2H-SiC in P63mc, No. 186, (11-20) slab, hydrogen-terminated film, 6.2 Å thick; PBEsol; VBM depth below vacuum: 5.28 eV
monoclinic InGaAlN3 in Cm, No. 8, Pb_In (site 2 of 2), on 1 of 4 sublattice sites; PBE; length of lattice vector a: 17.21 Å; lattice parameter b: 3.303 Å; cell length c: 5.805 Å; avg. dopant–NN distance (4 neighbors): 2.235 Å; atomic volume change ΔΩ/Ω0: 2.041 %
tetragonal BaO2, F_O, dopant: F, 10%; PBEsol (remark: doubtful); cell length c: 7.037 Å
cubic YPtSn in F-43m, No. 216; r2SCAN; length of lattice vector a: 6.618 Å; ρ: 9.226 g/cm³; average nearest-neighbor distance: 2.866 Å; Sn–neighbour distance averaged over the 4 closest atoms: 2.866 Å
trigonal Cd2PI in P3m1, No. 156; PBEsol (remark: doubtful: the gap is so narrow that the bands may be crossed or inverted); calculated minimum direct band gap: 0.051 eV
triclinic CdIn2Se3S in P1, No. 1; MACE-MPA-0+D3(BJ) (machine-learned potential); isotropic shear modulus μ (Hill approximation): 14.71 GPa; polycrystalline Young's modulus (Hill): 38.48 GPa; highest phonon frequency at q = 0 for the cell used in the calculation: 288.2 cm⁻¹; excess enthalpy over a mechanical mixture of I-4 CdIn2Se4 and I-4 CdIn2S4: 4.168 meV/atom; νH: 0.308; speed of sound (longitudinal, polycrystalline): 3.199 km/s
monoclinic ZrSnS2Se2 in Pm, No. 6, freestanding sheet, 2L; HSE03 (remark: doubtful); VBM depth below vacuum: 6.20 eV
CdI2-type SnSe2, freestanding sheet, 4L; PBE; VBM depth below vacuum: 5.64 eV
monoclinic WMoVS6 in Cm, No. 8; r²SCAN+D3(BJ); mean density of states in a window of roughly ±0.2 eV centred on EF: 0.344 states/eV per atom
rhombohedral Ti2Cl3Br3 in R3, No. 146, freestanding sheet, 2L; optB88-vdW (remark: doubtful); electron work function: 5.37 eV
monoclinic Ge3Sn2SiN8 in Pm, No. 6; MACE-MPA-0 (machine-learned potential); mean atomic volume: 13.7 Å³/atom
SnGe3S2Se2 in Pm, sheet, 1 layer; optB88-vdW (remark: doubtful); CBM depth below vacuum: 3.61 eV